Simulation summary

- SiO2 on Si(001) (model 2), O atom (bonded to 2 Si at 1.62 to 1.63 Å with an angle of 149°; 3.3 Å from the defect's centre; 0.6 Å into the amorphous SiO2 from the interface) at a Si dangling bond (backed by three Si, a centre of the Pb family) (charge 0; spin moment 1 μB; 1.1 Å into the Si from the interface) in a stack: PBEsol ΔSCF on HSE06 geometries (remark: atoms' shifts narrowly missed their lab check; one small model of the interface; the mean of any spin-split line) O 1s core-level shift relative to the same atom in the defect-free structure -0.02 eV
- cubic InAs in F4̄3m, No. 216, γ-line for a rigid shift of 1/2[11̄0] on the (111) plane, glide set: HSE06 on r²SCAN geometries (remark: not checked against measurements; the cell has little or no gap) γ_usf with in-plane atomic positions held fixed and relaxation along the plane normal 2923 mJ/m²
- AlN(0001), with NH2 on three in four of the top Al atoms and NH3 on the rest, reaction N-H* + butanal → N-(butanal·H)*, 1.00 nm² cell, gas at 10 Pa: transition-state theory on rev-vdW-DF2//r²SCAN+rVV10 (remark: this method missed its lab check on sticking probabilities; a lower, reacted state exists; the polar slab has an unscreened field) activation energy of the reaction from the adsorbed state, from the local Arrhenius slope at 250 °C 0.69 eV, log10(k/s⁻¹) from the adsorbed state at 250 °C 4.0, log10(k_rev/s⁻¹) at 250 °C 12.3, lg(rf / s⁻¹) per site, reverse reaction excluded, T = 250 °C -4.9
- P-4m2 Si₃Ge with 2.5×10²⁰ As atoms/cm³ occupying 2.08% of the Ge positions, atomically ordered alloy, neutral dopants on a regular lattice, r2SCAN cell of the dopant-free crystal, SOC off: r²SCAN (remark: not checked against measurements; the sampled k-points may miss some valleys) Fermi level position with respect to the conduction band edge (EF − Ec) 0.253 eV
- electron-attachment-induced cleavage of vapor-phase AsOBr₃ into neutral AsOBr₂ and the atomic bromine anion: CCSD(T)//ωB97X-D3(BJ) (remark: not checked against measurements) reaction threshold energy from thermochemistry at 0 K -1.00 eV
- c-ZrO₂ (111) slab in vacuum (Fm-3m, 5 cation layers), adsorbates: none, symmetry: constrained: r²SCAN+rVV10 (remark: not checked against measurements; keeps its phase only while its symmetry is held; the k-mesh can miss a band edge) χ (bulk CBM, two-surface average) 3.31 eV
- Si, Reᵢ, charge -1, spin 1, about Td symmetry, nucleus: Si with 4 Si at 2.35 to 2.36 Å, 5.94 Å from the atom with the most spin, mean of 12 alike: HSE (remark: sensitive to the k-mesh; the isotropic part lacks core polarization) ²⁹Si isotropic hyperfine coupling constant -7.89 MHz, b(²⁹Si) (A∥ = a + 2b) -0.38 MHz
- gaseous F3NO, name: trifluoramine oxide: binary-encounter-Bethe (BEB) theory on Hartree-Fock orbitals with an ωB97M-V threshold (remark: not checked against measurements) kiz (Maxwellian, Te = 2 eV) 1.1e-17 m³/s, kiz (Maxwellian, Te = 3 eV) 1.8e-16 m³/s, kiz (Maxwellian, Te = 5 eV) 2.1e-15 m³/s, kiz (Maxwellian, Te = 10 eV) 1.9e-14 m³/s
- amorphous In-Ga-Zn oxide (In:Ga:Zn = 1:2:1), O atom (bonded to 1 In, 1 Ga and 2 Zn at 1.91 to 2.25 Å), defect-free, quenched sample 1: LAK on r²SCAN geometries (remark: such values missed their lab check; a learned potential made the glass) NQCC C_Q for ¹⁷O 1.92 MHz
- loss of one Cl atom from adsorbed AlClI to the Al/Ni-terminated NiAl(110) surface, leaving AlI* and Cl*: r²SCAN+rVV10//rev-vdW-DF2 (remark: this method puts whole depositions too far uphill) ΔE_rxn (species adsorbed separately) 0.36 eV
- low-density amorphous InGaZnO₄ (4.75 g/cm³), Ga atom (bonded to 4 O at 1.80 to 1.92 Å), melt-quench model no. 1, without defects: r²SCAN with semicore states (remark: such values missed their lab check; a learned potential made the glass) ⁷¹Ga quadrupole coupling C_Q (eQV_zz/h) -23.6 MHz
- unsupported (010) nanosheet of 9 cation layers taken from the θ polymorph of Al₂O₃ (C2/m), indices defined for lattice constants 11.8, 2.9, 5.6 Å, nothing adsorbed: LDA on r²SCAN+rVV10 geometries (remark: not checked against measurements) specific surface energy (mean of both faces) 2.14 J/m², energy relative to the bulk α (corundum, R-3c) phase 603.8 meV per cation, energy of the crystal that it was cut from relative to the bulk α (corundum, R-3c) phase 127.8 meV per cation, magnitude of the vacuum-level step across the film 0.00 eV